r2SCAN meta-GGA gives HfZr3C4 [Cmmm] (remark: 100% if the elements aren't told apart) a Wulff area ratio A_{hkl}/A_total for the dominant form of 67 %.
r2SCAN meta-GGA predicts that C9F2KNb2Sc4Zr4 [R-3m] has a Wulff area ratio A_{hkl}/A_total for the dominant form of 82 %, an elongation ratio of the Wulff shape of 1 and a Wulff shape sphericity Ψ of 0.42.